DFT results

Formula & Space group & System & Theory & WF [eV] \\
\hline
ThGe & P63/mmc & (10-10) surface & r²SCAN & 3.4 \\